* scandium trialuminide (Al3Sc) (Pm-3m, cubic), suspended (111)-oriented film, 1.18 nm in thickness,, thickness: 5 atomic layers, adsorbate: H (ordered, top side only), coverage: 3.5 atoms/nm²: PBEsol on rescaled r2SCAN geometries density of states at the Fermi level (per atom of the conductor) 0.393 states/(eV atom)
* W-O bond breaking by H2SO4(aq) in WO3 modeled as a WO2(OH)-OWO2OH cluster, route starting with metal binding of the new group, in 1 M pre-associated etchant with 3 extra explicit solvent waters: ωB97M-V/C-PCM//B3LYP-D4 (remark: this method missed its lab check; a lower path may exist; the metal has fewer neighbors than in many solids, so may react far more easily than its film; the metal may hold too few waters; ωB97M-V's barriers on metals are below measured ones; forms with a further bridge, which can be much lower, were left out) Gibbs energy barrier at 25 °C (largest rise from the reactants or any minimum reached first) 50.6 kJ/mol, log10 of the Eyring rate per bond in s⁻¹ (25 °C, 1 mol/L of preassociated etchant) 3.9
* gas-phase reaction Zr(MeCp)Et3 → Zr(MeCp)HEt2 + C2H4: r2SCAN-D4//PBE0-D3(BJ) (remark: not checked against measurements) reaction enthalpy at 298 K 103.9 kJ/mol
* Ru(10-10) (clean surface), reaction aniline → NHPh* + H* (by N-H scission), surface cell area 0.92 nm²: RPBE//r2SCAN+rVV10 (remark: r2SCAN+rVV10 missed its lab check on barriers; its electronic state is in doubt; r2SCAN+rVV10's magnetism here may be an artefact) activation barrier (from the adsorbed state) 0.90 eV, transition-state energy (relative to the separated reactants) 0.13 eV
* adsorbate-free Cu(100) surface, ordered monolayer of the phosphonic acid C10H6F17O3P (R-PO(OH)2 → RPO3H* + ½ H2, R = 1H,1H,2H,2H-perfluorodecyl), molecular coverage 2.25 nm⁻², 1 per periodic cell: rev-vdW-DF2 (remark: this kind of calculation missed its lab check) monolayer thickness (from the uncoated surface's top atom to the molecules', not counting H) 11.1 Å
* the aqueous equilibrium [Cu(H2O)4]⁺ + CH2N5⁻ ⇌ [Cu(CH2N5)(H2O)] + 3 H2O, ligand, in any protonation state: 5-aminotetrazolate: r2SCAN-D4/SMD//B3LYP-D4 with no outer waters (remark: the same calculation in ωB97M-V/SMD missed its lab check; the method's mean absolute error on like measurements is 8.8 log units) log10 of the binding constant at 25 °C 11.9
* Si(nPr)(OMe)3 adsorbed on α-cristobalite SiO2(101) with 4.9 single silanols per nm², coverage 0.61 per nm², intact: rev-vdW-DF2//r2SCAN+rVV10 (remark: the same calculation in r2SCAN+rVV10 missed its lab check) adsorption energy (negative if bound) -1.00 eV
* a (100) superlattice of rutile TiO2 and ZrO2, 2 and 2 cation planes in turn, stress-free, space group Pc, the ideal rutile cell's axes: DFT-LDA (remark: not checked against measurements; undoped rutile TiO2 comes out much too soft) mean polar displacement of Ti along a 0.000 Å, mean polar displacement of Ti along b 0.001 Å, mean polar displacement of Ti along c 0.208 Å
* vacuum-separated HfO2 (001) slab containing 8 cation planes and constructed from the non-centrosymmetric orthorhombic structure (space group Pca2_1), P along [001], double-sided H2O adsorption (2 per face) with 1 H⁺ removed at P+ and re-adsorbed at P−, all per 26 Å² cell: r2SCAN+rVV10 (remark: not checked against measurements) effective coordination number in cation layer 7 (counted from the polarization's positive face) 6.7, effective coordination number in cation layer 8 (counted from the polarization's positive face) 6.8
* a free-standing (100) film of 8 cation layers cut from tetragonal (P42/nmc) ZrO2, indexed on a 3.6 × 3.6 × 5.2 Å cell, with 1 H2O taken up on each face per 37 Å² cell: r2SCAN+rVV10 (remark: not checked against measurements; it may have no barrier to the lower form; only metastable) change from the bulk in the spacing between cation layers 1 and 2 (counted from the surface, mean of both faces) -19.7 %, change from the bulk in the spacing between cation layers 2 and 3 (counted from the surface, mean of both faces) 15.0 %, change from the bulk in the spacing between cation layers 3 and 4 (counted from the surface, mean of both faces) -9.4 %, change from the bulk in the spacing between cation layers 4 and 5 (counted from the surface, mean of both faces) 9.2 %
* c-boron nitride, interstitial oxygen (O_i), defect charge +1, spin moment 1 μB, 1×10²⁰ defects per cm³, 300 K, BTE-RTA, phonon-electron scattering not included: HSE06 (partly with r2SCAN force constants) + T-matrix and Boltzmann transport (remark: the same calculation in r2SCAN missed its lab check on dopants that give free carriers; the defect's scattering is probably a little low; leaves out scattering by the defect's spin or reorientation; from a small supercell, whose images affect the defect strongly) phonon frequency (below which 50% of the heat is carried) 6.6 THz, phonon mean free path (below which 50% of the heat is carried) 560 nm
* bare, unpassivated (001) surface of the C54 polymorph of TiSi2, surface Ti atom (bonded to H and 8 Si, and to C of the adsorbate; level with the adsorbate-free surface's top heavy atom) beside intact adsorbed AlEt3, surface coverage 0.64 nm⁻²: r2SCAN ΔSCF on r2SCAN+rVV10 geometries (remark: its lab check passed, but had no case like this; the thin slab distorts; the surface is metastable, as it has a lower form; its calibration, in a metal, may not carry over) core-level Ti 2p3/2 binding energy (from the Fermi level, calibrated to one measured line) 453.90 eV